First-principles data

With HSE, we obtain for carbon substituting for oxygen together with added hydrogen near the amorphous HfO₂/amorphous In₃GaZn₂O₈ interface (0.5 Å from interface 1 on the amorphous In₃GaZn₂O₈ side) (remark: one site in one model; one charge is only metastable; the glass itself may hold the carrier; the passivant doesn't stay bonded at the defect; the defect moves or rebonds away from this site; includes a wider rearrangement of the stack; this method missed its lab check) a transition level above valence band of amorphous In3GaZn2O8 (+7/+5) of 2.75 eV and a transition level above valence band of amorphous In3GaZn2O8 (+7/+3) of 2.42 eV.
Calculations on diffusion of the Ru self-interstitial along the coincidence interface of RuAl(110) with Ti-terminated TiN(111) (matched at 13:21 surface cells, rotated by 11.3°, TiN strained by 1.7% and -1.2%) with RPBE (remark: the same calculation in r2SCAN missed its lab check; an idealized interface) yield a segregation energy from the same defect in bulk RuAl (negative if bound) of -1.76 eV.
With RPBE//rev-vdW-DF2, we obtain for the reaction Hf(NH3)(Cp)* → Hf(Cp)* + NH3* on Hf/N-terminated HfN(100) (remark: this method puts whole depositions too far uphill) a reaction energy (each species adsorbed separately) of -0.61 eV.
With r²SCAN+rVV10, we obtain for the etch step *Zn + *OH + HBr(g) → *Zn-Br + H2O(g) (HBr turning OH into H2O; once the site has reacted with 1 HBr) on clean (101̄0) face of ZnO in the wurtzite structure (1.34 nm² supercell) a change in the cell's outward dipole (after the step, with any gaseous product gone, from the surface before the step) of -0.12 e Å.
With LAK on r²SCAN geometries, we obtain for a Ga atom (bonded to 4 O; 3.72 Å from the defect) at an O vacancy holding one H (charge +1; as H on metal; the missing O was bonded to 2 In and 1 Ga; nearest metals Ga at 1.7 Å, In at 2.1 Å, In at 2.3 Å, Ga at 3.4 Å and Ga at 3.5 Å) in amorphous In-Ga oxide (In:Ga = 1:2) (remark: such values missed their lab check; a learned potential made the glass) a quadrupole coupling C_Q of ⁷¹Ga of 21.8 MHz.
With r²SCAN+rVV10 on rev-vdW-DF2 geometries, we obtain for an ordered monolayer of the amine C10H6F17N (R-NH2 → RNH2*, R = 1H,1H,2H,2H-perfluorodecyl) on bare θ-TaN(0001), ending in Ta (3.36 molecules per nm², 1 per cell) (remark: this kind of calculation missed its lab check; such changes were mostly too negative) a change in work function on coating of -1.55 eV.
With HSE, we obtain for an In vacancy near the interface of Al₂O₃ on In-terminated InP(001) (site 6.5 Å inside InP from interface 1, where the upper (001) face of InP, terminated by cations, meets Al₂O₃, with 4 P nearest neighbours) (remark: one site in one model; a metastable level; the defect moves or rebonds away from this site; this method missed its lab check) a transition level above valence band of InP (-1/-2) of 0.97 eV, a transition level below conduction band of InP (-1/-2) of 0.36 eV, a transition level above valence band of amorphous Al2O3 (-1/-2) of 2.74 eV and a transition level below conduction band of amorphous Al2O3 (-1/-2) of 2.70 eV.
With PBEsol ΔSCF on HSE06 geometries, we obtain for an N atom (bonded to 1 Al at 1.89 Å and 3 Ga at 1.93 to 1.98 Å; 3.9 Å from the defect's centre; 1.4 Å into the Al0.25Ga0.75N from the interface at the metal face (0001) of Al0.25Ga0.75N) at interstitial H (charge -1; 2.6 Å into the Al0.25Ga0.75N from the interface at the metal face (0001) of Al0.25Ga0.75N) in a stack of Si3N4 on the polar faces of Al0.25Ga0.75N (remark: atoms' shifts narrowly missed their lab check; one small model of the interface) a core-level N 1s binding-energy shift (relative to the same atom without the defect) of -0.30 eV, an initial-state part of the N 1s shift (relative to the same atom without the defect) of -0.29 eV and a final-state (screening) part of the N 1s shift (relative to the same atom without the defect) of -0.01 eV.
With PBE0-D3(BJ) on r²SCAN+rVV10 geometries, we obtain for the reaction Ga-O + NH3 → Ga-NH2 + H-O of one molecule with one Ga-O bond in non-crystalline Ga₂O₃ (attack at Ga 4-fold coordinated by O, leaving O 2-fold coordinated by Ga with a 103° bond angle, one 1.79 Å bond chosen for low TS and product energies) (remark: barely checked against measurements; a learned potential made the glass; other bonds change too; probably about 0.2 eV too low, to judge by coupled cluster on molecules; the search is unsure in glasses with a metal; the attacked bond doesn't fully break) an activation barrier (from the molecule's lowest state beside the bond) of 0.89 eV.
With r²SCAN+rVV10, we obtain for the etch step SOCl2(g) → Cl (on 1 Si) + SOCl (on 1 N and 1 Si) (SOCl2 breaking its S-Cl bond) on uncovered (0001) surface of beta-phase Si₃N₄ (1.50 nm² supercell) (remark: a lower product lies off this path; the surface is metastable, as it has a lower form) a change in the cell's outward dipole (with the products adsorbed, from the surface before the step) of 0.18 e Å.
Calculations on Al(CH₃)₂BrCl* → Al(CH₃)₂Cl* + Br* on the Al-terminated D0₂₃ ZrAl₃(110) surface with harmonic transition-state theory on r²SCAN+rVV10//rev-vdW-DF2 (remark: the same calculation in rev-vdW-DF2 missed its lab check on barriers; DFT didn't follow the whole path) yield a log10 of the forward rate constant in s⁻¹ (200 °C) of 7.6, a log10 of the forward rate constant in s⁻¹ (300 °C) of 8.5, a log10 of the forward rate constant in s⁻¹ (400 °C) of 9.2 and a log10 of the backward rate constant in s⁻¹ (300 °C, per site at unit coverages) of 4.0.
Calculations on niobium atom replacing selenium in a free-standing 2H-MoSe₂ monolayer with rev-vdW-DF2 (remark: its spin or shape changed in this method; such values missed their lab check) yield a transition level above valence band (0/-1) of 1.52 eV, a transition level below conduction band (0/-1) of -0.03 eV and a transition level relative to the vacuum level (0/-1) of -4.01 eV.
Calculations on atomic S on the Al-terminated γ-TiAl(110) surface (indices of the four-atom cell, 1.5 S atoms/nm², most stable site) with rev-vdW-DF2 (remark: this method missed its lab check on pure metals) yield an adsorption energy (S taken from gaseous H2S minus H2, negative if exothermic) of -2.30 eV.
With RPBE//rev-vdW-DF2, we obtain for Cl-precovered Mo(110) (8.9 Cl per nm²) with adsorbed C₂H₅ (1.12 nm² surface supercell) (remark: the same calculation in rev-vdW-DF2 missed its lab check on clean surfaces) a formation energy (against CH4(g) and H2(g)) of 3.41 eV and a change in adsorption energy from the clean surface (positive if weaker) of 2.09 eV.
Calculations on a cluster of 6 Re atoms on a MoS₂ monolayer (minimum-energy configuration found, non-reacted with the surface) with GGA-PBEsol (remark: the same calculation in r2SCAN+rVV10 missed its lab check) yield an energy per atom relative to the bulk metal of 3.08 eV and a binding energy per atom against free atoms (positive if bound) of 5.71 eV.
Calculations on gaseous Pt(C8H8F6NO2)2 (C8H8F6NO2 has SMILES COCCN=C(C=C([O-])C(F)(F)F)C(F)(F)F) (from the crystal with space group P-1, 2 formula units per primitive cell, hypothetical packing copied from the Pd analogue, an ordered model of a disordered crystal) with rev-vdW-DF2 yield a lowest harmonic wavenumber of 14 cm-1.